We ran r2SCAN molecular dynamics on one impact of a neutral 25 eV H atom on rearranged form of amorphous Si3N4 with F and NH (incident along the normal, aimed at a point 0.1 Å from the highest Si atom, on a line that passes 0.69 Å from F 0.6 Å above the top and 0.10 Å from Si 0.8 Å below the top, slab at 0 K, depths below the host's highest atom, negative above it) (remark: one trajectory, not a mean; a learned potential made the glass) and found that its projectile depth at 0.1 fs is -3.41 Å, its projectile depth at 1 fs is -2.78 Å, its projectile depth at 2 fs is -2.15 Å, its projectile depth at 2.9 fs is -1.52 Å, its projectile depth at 3.9 fs is -0.89 Å and its projectile depth at 4.9 fs is -0.30 Å.